Calculations on RaTc2P2 (#139) with r2SCAN yield a theoretical band-gap energy of 0.00 eV. With HSE06, we obtain for CsTi2(PO3F)2(PO4)F2 (#13) a theoretical band-gap energy of 4.66 eV. Experiment gives Mn3Ir (L12 (AuCu3 type), Pm-3m) a band gap of 0 eV (metallic, no gap). Calculations on Mn3Ir (Pmmn) with r2SCAN yield a theoretical band-gap energy of 0.00 eV. With HSE06, we obtain for NaPaTiO5 (C2/c) a theoretical band-gap energy of 5.39 eV. Calculations on Ti3MoGa (#63) with r2SCAN yield a theoretical band-gap energy of 0.00 eV. Calculations on Bi2NiInO6 (Pc) with r2SCAN+U yield a theoretical band-gap energy of 0.38 eV. Calculations on PaNpVO6 (#163) with HSE06 yield a theoretical band-gap energy of 2.22 eV. Calculations on RaLaZnRuO6 (Cm) with HSE06 yield a theoretical band-gap energy of 2.59 eV. With HSE06, we obtain for K2Ni2CoO6 (#12) a theoretical band-gap energy of 2.18 eV. With r2SCAN, we obtain for CrMnRuSi (#44) a theoretical band-gap energy of 0.00 eV. Calculations on C6H6NNaO3S (P21/c) with r2SCAN+rVV10 yield a theoretical band-gap energy of 3.36 eV. With r2SCAN+rVV10, we obtain for Y6SnGe2Se3 (C2/m) a theoretical band-gap energy of 0.00 eV. With r2SCAN+rVV10, we obtain for FrMgI3 (#194) a theoretical band-gap energy of 3.61 eV. With HSE06, we obtain for Li3Cr2VO6 (#12) a theoretical band-gap energy of 3.00 eV. With HSE06, we obtain for SmPuSbI2 (P3m1) (remark: 4f levels left out) a theoretical band-gap energy of 0.00 eV. With r2SCAN, we obtain for NbFeB3 (#63) a theoretical band-gap energy of 0.00 eV.